First-principles data

ZrC (space group Fm-3m), vacancy-mediated migration of In, C-site substitutional–vacancy pair, vacancy also on the C site / DFT (r2SCAN) (remark: not checked against measurements; activation energies built on it missed their lab check) / activation energy for migration in three dimensions 3.39 eV / highest saddle-point energy for solute jumps, relative to the most stable solute–vacancy pair 1.86 eV
W (space group Im-3m), vacancy-mediated migration of Cd, W-site substitutional–vacancy pair, vacancy also on the W site / optB86b-vdW on r2SCAN geometries (remark: not checked against measurements) / activation energy for migration in three dimensions 1.91 eV / highest saddle-point energy for solute jumps, relative to the most stable solute–vacancy pair 0.44 eV / Eb(solute–vacancy), with Eb > 0 for attraction 0.62 eV
ZrN (space group Fm-3m), Ga_i diffusion / PBEsol on r2SCAN geometries (remark: not checked against measurements) / activation energy for migration in three dimensions 2.76 eV / transition-state solution energy of Ga, highest saddle, vs. elemental bulk Ga 11.01 eV / ΔE (true interstitial − most stable form, on a host atom's site) 1.77 eV / migration barrier for purely interstitial diffusion, without occupying a host lattice site 0.99 eV
Nb2N (space group P-31m), W_i diffusion / DFT (r2SCAN) (remark: not checked against measurements; a lower path may be missing) / migration barrier within the (001) plane 2.26 eV / upper bound on the barrier to 3D long-range migration, Em 2.43 eV
diffusion of the Ti vacancy along the coincidence interface of C54 TiSi2(001) with Si-terminated 3C-SiC(111), 3:7 surface cell match, 10.7° rotation, SiC strained by 1.6% and 1%, a < b < c setting / RPBE (remark: the same calculation in r2SCAN missed its lab check; an idealized interface) / activation energy for migration along [110] 2.65 eV / Ea for in-plane migration perpendicular to [110] 1.99 eV / lowest-direction migration energy relative to bulk -1.59 eV / migration barrier in the easiest direction minus the bulk's, plus the segregation energy -3.48 eV
Mo3Al (space group Pm-3n), Mg migration by the vacancy mechanism, on Mo's site, paired with a vacancy of Mo / PBEsol on r2SCAN geometries (remark: not checked against measurements; an upper bound; activation energies built on it missed their lab check) / Em along [010] 3.85 eV / upper bound on the barrier to 3D long-range migration, Em 4.14 eV / highest saddle-point energy for solute jumps, relative to the most stable solute–vacancy pair 2.47 eV
diffusion of the interstitial C along the coincidence interface of NiAl(110) with Si-terminated 3C-SiC(111), 10:14 coincidence cell, rotation angle 10.9°, SiC strained by 1.4% and -0.6% / RPBE (remark: the same calculation in r2SCAN missed its lab check; an idealized interface) / activation energy for migration along [001] 1.98 eV / activation energy for migration along [1-10] 1.69 eV / lowest-direction migration energy relative to bulk 1.29 eV / migration barrier in the easiest direction minus the bulk's, plus the segregation energy -0.68 eV
ZrSi2 (space group Cmcm), vacancy-mediated migration of Au, Si-site substitution with a V_Si partner, c < a < b setting / PBEsol on r2SCAN geometries (remark: not checked against measurements; activation energies built on it missed their lab check) / Em along [100] 1.40 eV / upper bound on the migration barrier within the (010) plane 1.40 eV / upper bound on the barrier to 3D long-range migration, Em 2.36 eV / highest saddle-point energy for solute jumps, relative to the most stable solute–vacancy pair 1.40 eV
RuSi (space group Pm-3m), Ir migration by the vacancy mechanism, on Si's site, paired with a vacancy of Si / PBEsol on r2SCAN geometries (remark: not checked against measurements; an upper bound; activation energies built on it missed their lab check) / activation energy for migration in three dimensions 1.83 eV / highest saddle-point energy for solute jumps, relative to the most stable solute–vacancy pair 1.64 eV
Si atom adsorbed on the Si-terminated (001) surface of MoSi2 (space group C11b), lowest-energy termination, no surface reconstruction / DFT (PBEsol) (remark: the same calculation in r2SCAN missed its lab check on pure metals' adatoms; this ideal face wouldn't be stable in equilibrium) / activation energy for migration 0.81 eV
Ta (space group Im-3m), Pd_i diffusion / RPBE on r2SCAN geometries (remark: not checked against measurements; activation energies built on it missed their lab check) / activation energy for migration in three dimensions 0.14 eV
TiSi2 (space group Cmcm), Ir_i diffusion, cell edges ordered a < c < b / PBEsol on r2SCAN geometries (remark: not checked against measurements) / migration barrier within the (010) plane 3.17 eV / upper bound on the barrier to 3D long-range migration, Em 4.27 eV / transition-state solution energy of Ir, highest saddle, vs. elemental bulk Ir 4.17 eV
diffusion of the pair of substitutional Ta and a vacancy on Si sites along the Σ11 (113)[1-10] symmetric tilt grain boundary in fluorite NiSi2 / RPBE (remark: not checked against measurements) / activation energy for migration along [1-10] 2.12 eV / activation energy for migration along [33-2] 3.04 eV / lowest-direction migration energy relative to bulk 0.60 eV / migration barrier in the easiest direction minus the bulk's, plus the segregation energy -0.84 eV
WC (space group P-6m2), vacancy-mediated migration of Rh, C-site substitutional–vacancy pair, vacancy also on the C site / optB86b-vdW on r2SCAN geometries (remark: not checked against measurements; an upper bound; activation energies built on it missed their lab check) / migration barrier within the (001) plane 3.68 eV / upper bound on the barrier to 3D long-range migration, Em 5.02 eV / highest saddle-point energy for solute jumps, relative to the most stable solute–vacancy pair 1.17 eV
TaB2 (space group P6/mmm), vacancy-mediated migration of La, Ta-site substitutional–vacancy pair, vacancy also on the Ta site / RPBE on r2SCAN geometries (remark: not checked against measurements; activation energies built on it missed their lab check) / migration barrier within the (001) plane 5.68 eV / upper bound on the barrier to 3D long-range migration, Em 8.62 eV / highest saddle-point energy for solute jumps, relative to the most stable solute–vacancy pair 3.96 eV
RhAl (space group Pm-3m), Bi migration by the vacancy mechanism, on Rh's site, paired with a vacancy of Rh / RPBE on r2SCAN geometries (remark: not checked against measurements; an upper bound; activation energies built on it missed their lab check) / activation energy for migration in three dimensions 3.01 eV / highest saddle-point energy for solute jumps, relative to the most stable solute–vacancy pair 1.46 eV